Formula & Space group & Case & Functional & Remark & Result & lab value \\
\hline
SrBaOI$_{2}$ & Ima2 & - & MACE-MPA-0 (machine-learned potential) & - & volume 35 Å³ per atom & - \\
GeSi3 & P-4m2 & Co substituting for Si (next to 4 Si), 1 in 24 & PET-OMat-S (machine-learned potential) & - & substitution energy 1.8 eV & - \\
Ga2Al4P3Sb3 & Pm & - & PET-OMat-S (machine-learned potential) & - & transverse speed of sound in a polycrystal 2.939 km/s; elastic Debye temperature 331.6 K & - \\
Ni3PtPd2Au2 & Fmm2 & - & MACE-MPA-0 (machine-learned potential) & - & volume 15 Å³ per atom & - \\
VW2Ge6 & C2/m & - & MACE-MPA-0 (machine-learned potential) & - & elastic Debye temperature 453.8 K & - \\
ScNbSi2 & Pmc21 & - & GGA-PBE & - & energy of formation -0.7 eV per atom & - \\
La$_{2}$S$_{3}$ & Pnma & - & LDA & - & energy of formation -2.4 eV per atom & formation enthalpy -1184.1 kJ/mol (rhomb, 298 K) \\
GaInSb$_{2}$(11-20) slab & P3m1 & slab thickness = 8.9 Å & GGA-PBE & - & ionization potential 4.6 eV & - \\
AuLa(010) slab & Cmcm & slab thickness = 5.7 Å & revPBE & - & density of states within about 0.2 eV of the Fermi level 1.153 states/eV per atom & - \\
gray tin (Sn) & - & point defect v$_\text{Sn}^{×}$, 32-atom host supercell & r²SCAN & - & density of states within about 0.4 eV of the Fermi level 0.303 states/eV per atom & - \\
Ga$_{2}$InAs$_{2}$Sb & P3m1 & - & LDA & - & lattice constant a 4.178 Å; lattice constant c 10.25 Å & - \\
Al$_{3}$As$_{2}$P & Cmc2$_{1}$ & - & HSE & - & calculated band gap 2.5 eV & - \\
SnHfS$_{3}$Se & Cm & atomically thin sheet, layer count 1 & PBE+D3(BJ) & doubtful & electron affinity 6.1 eV & - \\
ZnMgO$_{2}$ & P2 & point defect Ga$_\text{Zn}$ (site 3 of 4), 12.5% Ga doping & GGA-PBE & - & calculated widest gap near the Fermi level 1.562 eV; calculated gap between filled and empty levels 0.000 eV & Mg0.5Zn0.5O (alloy): band gap 4.5 eV (film) \\
BaGeF$_{6}$ & R-3m & point defect Al$_\text{Ge}$, biaxial ε$_{∥}$ = +1.6% on (0001), doping level 1/4 & GGA-PBE & - & net spin moment of the cell 1 μB; largest spin moment on one atom 0.110 μB & - \\
TaSbO$_{5}$ & Pm & vanadium at the Sb position, 1 out of 4 & GGA-PBE & - & lattice constant a 3.864 Å; lattice constant b 3.842 Å; lattice constant c 6.819 Å; mean distance from the doped site to its 6 nearest neighbours 1.978 Å; change in volume per atom -1.516 % & - \\